DFT results

Task: estimate the r2SCAN result for the (010) surface plane of monoclinic scandium(III) telluride (C2/c, monoclinic) (12.2 Å thick).
Answer: surface energy 0.33 J/m2

Q: What does r2SCAN give for trigonal Nb₃Sr₂KO₉ (P3̄m1, trigonal)?
A: The density of states within about 0.4 eV of the Fermi level is 0.207 states/eV per atom.

Task: estimate the MEAM (force field) result for the (101̄1) surface plane of rhombohedral Cu₂Co₃ (R3̄m, rhombohedral) (4.3 Å thick).
Answer: surface energy 1.77 J/m2

Q: What does HSE06 give for an oxygen-on-carbon substitution in cubic AuTi₃C (Pm3̄m, cubic) (on 1 of 8 sublattice sites) (remark: doubtful)?
A: The substitution energy is -3.02 eV.

Task: estimate the BEEF-vdW result for a cobalt-on-iron substitution in tetragonal Ga₅Fe (I4/mcm, tetragonal) (on 1 of 8 sublattice sites) (remark: doubtful).
Answer: net spin moment of the cell 7.601 μB

Q: What does PBEsol give for a neutral vacancy on the oxygen sublattice (site 1 of 3) in monoclinic VHf₃O₈ (C2/m, monoclinic) (supercell size: 36 atoms)?
A: The density of states within about 0.4 eV of the Fermi level is 0.299 states/eV per atom, the spin polarisation near the Fermi level is 99.25 %, the net spin moment of the cell is 5 μB and the largest spin moment on one atom is 1.318 μB.

Task: estimate the HSE06 result for a chlorine-on-phosphorus substitution (next to 4 Sc, 4 Ti and 1 Zr) in tetragonal Ti₂ZrScP₂ (I4mm, tetragonal) (on 1 of 10 sublattice sites).
Answer: substitution energy 1.95 eV

Q: What does HISS give for the (11-20) surface of KUF6 (R-3) (11.5 Å film)?
A: The electron affinity is 4.71 eV.

Task: estimate the LDA result for Co3Ni2Ag3 (Cmmm).
Answer: volume 12.3 Å³/atom

Task: estimate the PET-OMAD-S (machine-learned potential) result for the (100) surface of Nb2Ti3C5 (C2/m) (13.3 Å film).
Answer: surface energy 3.94 J/m2

Q: What does SG4 give for the (10-10) surface of MgIn2 (P-62m) (4.8 Å film) (remark: doubtful: it includes the strain energy of another functional's geometry)?
A: The surface energy is 0.67 J/m2.

Task: estimate the HISS result for the (010) surface of Pb5SSe3Te (Cm) (4.3 Å film).
Answer: ionization potential 5.30 eV

Q: What does HSE06 give for tetragonal Zn₂Pd₉Ta (P4/mmm, tetragonal)?
A: The density of states within about 0.4 eV of the Fermi level is 0.490 states/eV per atom.

Task: estimate the MACE-MPA-0 (machine-learned potential) result for tetragonal Cd₄Rb₂Cs₂SbAs₃ (I4mm, tetragonal).
Answer: shear modulus (Hill average) 9.89 GPa, Young's modulus (Hill average) 24.98 GPa, highest zone-centre vibration of the computed cell 146.5 cm⁻¹, energy of mixing from CsRbCd2Sb2 and CsRbCd2As2 in the P4mm structure 8.178 meV/atom, Poisson's ratio (Hill average) 0.263 and longitudinal speed of sound in a polycrystal 2.479 km/s

Q: What does r2SCAN give for a neutral vacancy on the gallium sublattice (11-fold site) in rhombohedral Ga₄Rh₃ (R3̄m, rhombohedral) (supercell size: 28 atoms)?
A: The mean outward shift of the defect site's first shell of neighbours is -0.013 Å and the largest shift of a host atom is 0.093 Å.

Task: estimate the MACE-MPA-0 (machine-learned potential) result for LuSbO4 (P4/nbm) (remark: doubtful: the cell is unstable against strain in DFT).
Answer: elastic constant C11 248.1 GPa, elastic constant C12 90.01 GPa, elastic constant C13 109.7 GPa, elastic constant C33 344.3 GPa and elastic constant C44 -103.8 GPa

Q: What does HSE06 give for Ga substituting for Au in LaAu2ZnAl2 (C2/m) (1 in 8)?
A: The density of states within about 0.4 eV of the Fermi level is 0.339 states/eV per atom.

Q: What does PET-OMat-S (machine-learned potential) give for a neutral chromium antisite on the molybdenum site in trigonal CrMoC (P3m1, trigonal) (27-atom host supercell, chemical potentials taken from the elemental phases)?
A: The formation energy is 0.14 eV.

Task: estimate the PBEsol result for trigonal CaKSbI₆ (P312, trigonal).
Answer: lowest optical phonon at the zone centre (negative if imaginary) 10.44 cm⁻¹, mean electronic relative permittivity 4.389, long-wavelength refractive index (mean over directions) 2.095 and birefringence (extraordinary less ordinary index) -0.147

Task: estimate the MACE-MPA-0 (machine-learned potential) result for the (101) surface of ScZr4Co5 (P4/mmm) (9.2 Å film).
Answer: surface energy 1.97 J/m2

Q: What does PBEsol give for SrPt2Zn3 (P6/mmm)?
A: The density of states within about 0.4 eV of the Fermi level is 0.371 states/eV per atom.

Q: What does HSE06 give for orthorhombic silicon phosphide (Pnnm, orthorhombic)?
A: The onset of strong absorption (10 per μm) is 2.430 eV, the reflectance at 589 nm is 33.51 %, the refractive index at 589 nm is 3.740, the extinction coefficient at 589 nm is 0.182, the refractive index at 193 nm is 2.445 and the extinction coefficient at 193 nm is 2.836.

Task: estimate the PBEsol result for the (101) surface plane of tetragonal Zn₃AuIr₂ (P4/mmm, tetragonal) (11.6 Å thick).
Answer: density of states within about 0.2 eV of the Fermi level 0.463 states/eV per atom

Q: What does r2SCAN give for a neutral vacancy on the iridium sublattice (site 1 of 2) in tetragonal NiIr₅La₈ (I4̄, tetragonal) (supercell size: 28 atoms)?
A: The density of states within about 0.4 eV of the Fermi level is 0.616 states/eV per atom.

Task: estimate the r2SCAN+rVV10 result for Ga substituting for Si in Sr2SiO4 (Fddd) (1 in 6).
Answer: net spin moment of the cell 1 μB and largest spin moment on one atom 0.138 μB

Task: estimate the PBEsol result for the (100) surface of InSb (P42/mnm) (11.9 Å film).
Answer: ionization potential 4.67 eV
As measured, InSb (F-43m) has an ionisation energy of 4.77 eV.

Q: What does HSE06 give for the (100) surface plane of tetragonal Ag₃Hf (P4/nmm, tetragonal) (9.6 Å thick)?
A: The calculated band gap is 0.00 eV.

Task: estimate the r2SCAN+rVV10 result for a neutral palladium antisite on the arsenic site in tetragonal Pd₅CoAs (P4/mmm, tetragonal) (28-atom host supercell, chemical potentials taken from the elemental phases) (remark: doubtful: it includes the strain energy of another functional's geometry).
Answer: formation energy 3.12 eV

Q: What does HISS give for the (110) surface plane of tetragonal W₄Ta₅ (I4/mmm, tetragonal) (6.8 Å thick)?
A: The calculated band gap is 0.00 eV.

Task: estimate the r2SCAN result for the (010) surface plane of orthorhombic Al₅Ni₂La (Immm, orthorhombic) (14.0 Å thick).
Answer: density of states within about 0.2 eV of the Fermi level 0.390 states/eV per atom

Q: What does r2SCAN give for the (110) surface plane of cubic SnNiPdZr (F4̄3m, cubic) (6.8 Å thick)?
A: The mean distance to the nearest neighbour is 2.696 Å, the distance between the film's outermost nuclei is 4.671 Å and the shortest distance between two atoms is 2.600 Å.

Q: What does HSE06 give for rhombohedral Sc₂SbS (R3m, rhombohedral)?
A: The calculated band gap is 0.00 eV.